Computed values

We ran r²SCAN on Nb2SiO5 [P-1, no. 2] and found that its crystal density is 5.49 g/cm3, its energy relative to the most stable decomposition products is 73 meV/atom and its cohesion energy is 6.64 eV atom⁻¹.

When In3Rh4Hf [I4/mmm, no. 139] is calculated with r²SCAN, the crystal density is 11.72 g/cm3, the energy relative to the most stable decomposition products is -3 meV/atom, the cohesion energy is 5.12 eV atom⁻¹ and the electronic density of states at the Fermi level N(EF) is 0.38 per eV per atom.

When FeTa3N6 [Pcca] is calculated with r²SCAN, the formation energy per atom is -0.93 eV atom⁻¹.

When V13O16 [C2, no. 5] is calculated with r²SCAN, the magnetization M is 0.00 μ_B/atom.

We ran r²SCAN on the (221) surface of Co4RhGa8 [P4/mmm] and found that its E_surf is 1.45 J/m^2.

We ran r²SCAN on Mo2MnO7 [C2/c, no. 15] and found that its average volume per atom is 15.9 Å^3/atom.

When AlSi [Pmma] is calculated with r²SCAN, the crystal density is 2.53 g/cm3, the energy relative to the most stable decomposition products is 27 meV/atom, the cohesion energy is 4.10 eV atom⁻¹ and the electronic density of states at the Fermi level N(EF) is 0.19 per eV per atom.

When MnWO4(SeO3) [P-3] is calculated with HSE06+D3, the calculated E_gap is 0.88 eV.

When NaBrO3 [R3c, no. 161] is calculated with AFQMC on cohesion (against r²SCAN), the cohesive energy correction ΔE_coh from AFQMC is -0.02 eV atom⁻¹.

We ran the RPA on formation and cohesion (on r²SCAN's orbitals) on Tl2PtCa [Cmcm, no. 63] and found that its RPA-calculated E_form is -0.45 eV atom⁻¹ and its E_coh (RPA) is 3.34 eV atom⁻¹.

We ran r²SCAN on Co3B2 [P-1, no. 2] and found that its average volume per atom is 8.2 Å^3/atom.

When the (011) surface of MgB12H10 [Imma] is calculated with r²SCAN (remark: may be polar), the E_surf is 0.54 J/m^2.

When ScSrO2 [Pmn2_1, no. 31] is calculated with r²SCAN, the average volume per atom is 18.3 Å^3/atom.

When Mn3SiSe5 [P2221] is calculated with r²SCAN+rVV10, the maximum on-site magnetic moment is 4.24 Bohr magnetons, the spontaneous magnetization is 0.00 T and the lowest energy among non-FM spin configurations, referenced to FM is -144 meV per magnetic atom.

We ran r²SCAN+rVV10 on Zn2OS [P41212] and found that its magnetization M is 0.00 μ_B/atom.

When Mg2Cu2O3 [Pm, no. 6] is calculated with r²SCAN, the maximum on-site magnetic moment is 0.58 Bohr magnetons, the spontaneous magnetization is 0.00 T, the modulus of the electron spin polarization P(EF) is 3 % and the lowest energy among non-FM spin configurations, referenced to FM is -41 meV per magnetic atom.